We ran r2SCAN+D3(BJ) on Bi3InS6 (space group #160) (under biaxial strain of +4.5% in the (0001) plane) and found that its out-of-plane strain ε⊥ for the (0001) orientation is -4.820 %.
We ran r2SCAN+D3(BJ) on HfSnS2Se2 (space group #164) (under biaxial strain of -1.5% in the (0001) plane) and found that its out-of-plane strain ε⊥ for the (0001) orientation is 0.878 %.
We ran r2SCAN on Ca2Rh3As (space group #166) (under biaxial strain of -0.5% in the (0001) plane) and found that its out-of-plane strain ε⊥ for the (0001) orientation is 0.389 %.
We ran r2SCAN on Co2AlSi2 (space group P-3m1) (+1% biaxial strain in the (0001) plane) and found that its out-of-plane strain ε⊥ for the (0001) orientation is -0.474 %.
When GaAl5N5P (space group #156) (under biaxial strain of +1% in the (0001) plane) is calculated with PBEsol, the out-of-plane strain ε⊥ for the (0001) orientation is -0.622 %.
We ran HSE06 on Cd3Zn2Se2Te3 (space group R3m) (+0.75% biaxial strain in the (0001) plane) and found that its out-of-plane strain ε⊥ for the (0001) orientation is -0.529 %.
We ran r2SCAN on KInCl3 (space group #146) (under biaxial strain of +1% in the (0001) plane) and found that its out-of-plane strain ε⊥ for the (0001) orientation is -1.715 %.
When HfPtSe3Te (space group P3m1) (-0.75% biaxial strain in the (0001) plane) is calculated with r2SCAN+D3(BJ), the out-of-plane strain ε⊥ for the (0001) orientation is 0.689 %.
When Ca2Al2Se5 (space group #164) (under biaxial strain of +1.5% in the (0001) plane) is calculated with HSE06+D3, the out-of-plane strain ε⊥ for the (0001) orientation is -1.157 %.
We ran r2SCAN on Sr2CaO3 (space group #164) (under biaxial strain of +1% in the (0001) plane) and found that its out-of-plane strain ε⊥ for the (0001) orientation is -0.645 %.
When TaMo6 (space group #166) (under biaxial strain of +2% in the (0001) plane) is calculated with r2SCAN, the out-of-plane strain ε⊥ for the (0001) orientation is -1.798 %.
We ran r2SCAN+D3(BJ) on InGaSSe (space group #156) (under biaxial strain of +0.75% in the (0001) plane) and found that its out-of-plane strain ε⊥ for the (0001) orientation is -0.511 %.
We ran r2SCAN on InAlN2 (space group #166) (under biaxial strain of +1.2% in the (0001) plane) and found that its out-of-plane strain ε⊥ for the (0001) orientation is -0.442 %.
We ran HSE06 on Ba2SrMn2O8 (space group R-3m) (-1.5% biaxial strain in the (0001) plane) and found that its out-of-plane strain ε⊥ for the (0001) orientation is 1.076 %.
We ran r2SCAN+D3(BJ) on Sn2SSeTe2 (space group P3m1) (-1% biaxial strain in the (0001) plane) and found that its out-of-plane strain ε⊥ for the (0001) orientation is 1.167 %.
When BaSr2ZrAl2O9 (space group P-3m1) (+1% biaxial strain in the (0001) plane) is calculated with r2SCAN, the out-of-plane strain ε⊥ for the (0001) orientation is -0.692 %.
We ran r2SCAN on rhombohedral Ni3C (under biaxial strain of -1.2% in the (0001) plane) and found that its out-of-plane strain ε⊥ for the (0001) orientation is 1.371 %.